- MgCuZn2O4 in P3m1, No. 156: PBEsol net moment 0.1 μB/atom
- NiSb2Te4, 2D slab: PBE lattice constant a 4.118 Å, mean distance to the nearest neighbour 2.864 Å, height between the outermost atoms 10.52 Å, shortest distance from Sb to its first shell of neighbours 2.976 Å, longest distance from Sb to its first shell of neighbours 3.211 Å
- Ba2TiRuO6 in P4/mmm, No. 123, biaxial ε_∥ = -1%, (001) plane: r2SCAN net moment 0.2 μB/atom
- Ge2As2Te5 in P-3m1: GW (G₀W₀@PBE) calculated smallest direct gap 0.472 eV
- cobalt(II) chromite spinel: MS2 net moment 0.4 μB/atom; vs experiment: saturation moment per atom = 0.0257 μB (spinel)
- cubic perovskite potassium metaniobate, under uniaxial strain of -0.8% in the [111] direction: r2SCAN calculated smallest direct gap 2.570 eV
- MnAl3 in Pm-3m, No. 221: r2SCAN net moment 0.8 μB/atom
- BiSbSeTe2, 2D slab, biaxially strained in plane by +4%: LDA (remark: doubtful) electron affinity 5.3 eV